Simulation summary

AlIr (space group Pm-3m), vacancy-assisted Ge migration, occupying the Al lattice site, associated with a missing Al atom; PBEsol on r²SCAN geometries (remark: not checked against measurements; an upper bound; activation energies built on it missed their lab check); migration energy for three-dimensional diffusion: 2.47 eV; E_saddle,max (solute hops) − E_min (solute–vacancy pair): 1.63 eV